formula	space group	functional	atomic volume [Å³ per atom]
Co3MoTi4	P4/mmm	PBEsol	13.3
Mg3CdTe4	Pmm2	PET-OMat-S (machine-learned potential)	35.0